First-principles data

| Formula | Space group | Method | Magnetization M [μB per atom] |
|---|---|---|---|
| K₃O₂I | No. 123 | HSEsol | 0.00 |
| Ni₃Ca₂O₈ | No. 12 | r2SCAN+U+rVV10 | 0.00 |
| SnAg₃Ge₃SiP₆ | No. 42 | r2SCAN+rVV10 | 0.00 |
| Co₄Li₃Si₈ | No. 221 | DFT (PBEsol) | 0.00 |
| CrN | No. 194 | DFT (r2SCAN) | 0.00 |
| ordered Ge₀.₅Si₀.₅As | No. 10 | DFT (r2SCAN) | 0.00 |
| Cu₇BiO₁₂ | No. 204 | r2SCAN+U | 0.00 |
| ULi₄O₃NF | No. 8 | DFT (r2SCAN) | 0.00 |
| InTe | Fm-3m | DFT (r2SCAN) | 0.00 |
| CuCsSe₄ | No. 19 | r2SCAN+rVV10 | 0.00 |
| Cu₁₄BaO₈ | No. 15 | r2SCAN+U | 0.00 |
| W₂Ti₃O₁₂ | No. 60 | DFT (r2SCAN) | 0.00 |
| In₄BaSe₇ | No. 31 | DFT (r2SCAN) | 0.00 |
| Hg₂Mg₂Te₃I₂ | No. 115 | r2SCAN+rVV10 | 0.00 |
| VFe₂O₅ | No. 15 | r2SCAN+U | 0.00 |
| MgP₄Te | No. 4 | r2SCAN+rVV10 | 0.00 |
| NaLaSn₂P₄Se₆S₆ | No. 1 | DFT (r2SCAN) | 0.00 |
| AsSe | No. 14 | r2SCAN+rVV10 | 0.00 |
| In₂SbTe₄ | No. 166 | optB86b-vdW | 0.00 |
| TeS₄O₁₄ | No. 14 | r2SCAN+rVV10 | 0.00 |
| AlIn₂Li₃Te₆ | No. 122 | DFT (r2SCAN) | 0.00 |
| Al₄Be₁₆Rh₃Fe | No. 215 | DFT (r2SCAN) | 0.00 |
| ZrInNCl | No. 164 | DFT (r2SCAN) | 0.00 |
| PdSiSe | Pca21 | DFT (r2SCAN) | 0.00 |